Simulation summary

wolframite-type MoMnO$_{4}$
functional: BLYP
optical dielectric constant: 11.8

6H-ZnBa$_{3}$Sb$_{2}$O$_{9}$
functional: B3LYP
optical dielectric constant: 3.75

magnesite (MgCO$_{3}$) in R$\bar{3}$c
functional: r2SCAN+D3
optical dielectric constant: 2.67

beta-CdP2 in P43212
functional: r2SCAN meta-GGA
optical dielectric constant: 8.81
experiment: CdP2 (tetragonal): electronic permittivity = 7.7 (single crystal, along c, 300 K, infrared reflectivity oscillator fit)

MgCa$_{2}$Si$_{2}$O$_{7}$ in P$\bar{4}$2$_{1}$m
functional: revPBE
optical dielectric constant: 2.85

diamond cubic Si
functional: HSE06 hybrid DFT
optical dielectric constant: 11.2
experiment: electronic permittivity = 11.7 (from n squared)

SrN$_{6}$ in Fddd
functional: B3LYP
optical dielectric constant: 2.70

wurtzite GaN
functional: BLYP
optical dielectric constant: 6.08
experiment: electronic permittivity = 5.35